compound & space group & case & theory & remark & result & experimental value \\
\hline
HfTiPd2W2 & Imm2 & +1.5% uniaxial strain along [010] & PET-OMat-S (machine-learned potential) & - & volume per atom 17 Å^3/atom & - \\
CsKLi2Te2 & P-3m1 & - & r2SCAN-L & doubtful: the cell isn't fully relaxed & hole effective mass (harmonic mean over directions) 0.965 m0 & - \\
TiHfNbIr & F-43m & - & HISS & - & electronic density of states near the Fermi level (within about 0.2 eV) 0.904 states/eV per atom; average electron speed at the Fermi level 4.089 10⁵ m/s & - \\
Al2N5Sc2Y & R3m & +3% (0001) biaxial strain, out-of-plane dimension fixed & DFT-LDA & - & E(ε) − E(0) 29.63 meV atom⁻¹; ⟨σ∥⟩ (tension positive) 14.76 GPa & - \\
RbBrF2 & R-3m & -2.25% biaxial strain in the (0001) plane & GGA-PBEsol & - & static εr 5 & - \\
Cs2HgTe2 & I4/mmm & - & rMGGAC & - & hole effective mass (harmonic mean over directions) 1.229 m0; median optical excitation energy 5.749 eV & - \\
CdHg5S2Se4 & P1 & -1% biaxial strain parallel to (001) & GGA-PBEsol & - & E(ε) − E(0) 1.319 meV atom⁻¹; ⟨σ∥⟩ (tension positive) -0.771 GPa & - \\
La2S3 & C2/m & - & r²SCAN & - & minimum optical phonon frequency ω_min at the Γ point (imaginary modes negative) 47.84 cm⁻¹; average lattice thermal conductivity at 300 K 1.944 W m-1 K-1; isotopically pure lattice thermal conductivity κ_pure at 300 K, averaged over x, y and z 1.946 W m-1 K-1 & La2S3 (phase not stated): thermal conductivity 2.3 W/(m K) (293 K) \\